| Crystal | Symmetry | System | Theory | Remark | Binding energy (positive means attraction) for $\mathrm{In_{Hf}}$ (q = -1) + $\mathrm{Li_{i}}$ (q = -1) ⇌ ($\mathrm{In_{Hf}}$-$\mathrm{Li_{i}}$) (q = -2) [eV] |
|---|---|---|---|---|---|
| monoclinic HfO$_2$ | P2$_1$/c, no. 14 | $\mathrm{Li_{i}}$-$\mathrm{In_{Hf}}$ associate | DFT (r2SCAN) | some electrons of In_Hf–Li_i(-2) may be the host's own; some electrons of Li_i(-1) may be the host's own | 0.24 |